DFT results

At the HSE06 level, a substitutional Y atom (Y(C)) in C (space group Fd-3m) (neutral charge state with 1 unpaired electron) (remark: from a small supercell, whose images affect the defect strongly) shows a distance from Y to C (the nearest C) of 1.92 Å, a distance from Y to C (the 2nd nearest C) of 1.92 Å and a distance from Y to C (the 3rd to 4th nearest C) of 2.02 Å.